First-principles data

| Crystal | System | Functional | Si-Si distance at the transition state (a bond that the reaction forms) [Å] | TS bond length of the new Si-H bond [Å] | H-H distance at the transition state (a bond that the reaction forms) [Å] | Si-H distance at the transition state (a bond that the reaction breaks, shortest of 3) [Å] | Si-H distance at the transition state (a bond that the reaction breaks, longest of 3) [Å] | Lower limit of the transition-state imaginary vibrational frequency [cm^-1] |
|---|---|---|---|---|---|---|---|---|
| Si(110):H | reaction SiH3CH3(g) + H* → SiH2CH3* + H2(g) (exchange with a surface group; the molecule's Si atom gives one of its own H atoms to the leaving group, and takes the surface's) at a surface Si atom, 1.25 nm² surface cell | r2SCAN+rVV10 | 3.76 | 2.68 | 1.08 | 1.50 | 1.67 | 956 |